SrRhPdAs2 (I-4m2); r2SCAN; net spin moment: 0.00 μB/atom
strontium iodide SrI₂ (No. 62); HSE06+D3; net spin moment: 0.00 μB/atom
rubidium vanadium sulfide Rb₃VS₄ (No. 217); PBE; net spin moment: 0.00 μB/atom
sodium silver arsenide NaAgAs (No. 63); r2SCAN; net spin moment: 0.00 μB/atom
Sr₆YCu₃ intermetallic (No. 164); r2SCAN; net spin moment: 0.02 μB/atom
ruthenium aluminum boride Ru₃Al₂B₂ (No. 65); r2SCAN; net spin moment: 0.00 μB/atom
AuO(OH) (No. 31); HSE06; net spin moment: 0.00 μB/atom
thorium zirconium oxide ThZr₂O₆ (No. 15); r2SCAN; net spin moment: 0.00 μB/atom
cobalt indium oxide CoInO₃ (No. 62); PBE; net spin moment: 0.00 μB/atom
Hf2SnN MAX phase (P63/mmc); r2SCAN; net spin moment: 0.00 μB/atom
dysprosium scandium sulfide DyScS₃ (No. 155); r²SCAN+rVV10 (remark: 4f moments left out); net spin moment: 0.00 μB/atom
V5GeB2 (I4/mcm); r2SCAN; net spin moment: 0.00 μB/atom